Computed values

Crystal	Symmetry	Functional	Volume [Å³/atom]
CuY₂NaS₄	Cmcm, no. 63	PET-MAD-S 1.6 (machine-learned potential)	21.7
HfSSe	P3m1, no. 156	rev-vdW-DF2	23.6
Mn₂SeTe	P-6m2, no. 187	optB88-vdW	21.0
Co₆FeMn	P4/mmm, no. 123	DFT (LDA)	9.8